First-principles data

crystal; space group; theory; relative energy vs. Pmmn ordering [meV per atom]
Zr2CN; C2/c; SevenNet-l3i5 (machine-learned potential); 5.095